{"formula": "titanium silicide (TiSi₂)", "sg": "Fddd, No. 70", "case": "randomly distributed substitutional Ti on Si sites, 2.9 per 100 lattice sites, or 4% of the Si sites", "xc": "DFT (PBEsol)", "shortest Ti–Ti distance [angstrom]": 2.60, "minimum interatomic distance r_min for Ti-Si pairs [angstrom]": 2.49, "shortest Si–Si distance [angstrom]": 2.45}